Q: What does hybrid DFT (HSE06) give for the V_Ga-Fe_Ga complex in wurtzite gallium(III) nitride (space group P63mc) (charge -3, spin 5/2, about C1 symmetry, nucleus: Ga with 4 N at 1.92 to 1.96 Å, 3.2 Å from the atom with the most spin, the lower in isotropic coupling's size of 2 such) (remark: the isotropic part lacks core polarization)?
A: The ⁶⁹Ga principal hyperfine coupling constant (smallest in magnitude) is 4.87 MHz, the ⁶⁹Ga A-tensor eigenvalue of intermediate magnitude is 5.64 MHz and the largest-magnitude principal value of the ⁶⁹Ga hyperfine tensor is 7.83 MHz.